Q: What does transition-state theory on optB88-vdW//r²SCAN+rVV10 give for H2O adsorbed on a full inhibitor layer of HCOOH (bound by HCOOH → CHO2* + ½ H2; 7.6 per nm²) on bare Ru(0001) surface (supercell area 1.57 nm², p_gas = 10 Pa) (remark: r2SCAN+rVV10 missed its lab check on layers' densities and losses)?
A: The log10 of the equilibrium fractional coverage by the intact molecule, ignoring reactions (250 °C) is -5.6.